Simulation summary

| Formula | Symmetry | Method | ΔEf [eV atom⁻¹] |
|---|---|---|---|
| SrCaYAgSe4 | P2/m, monoclinic | PBEsol | -1.59 |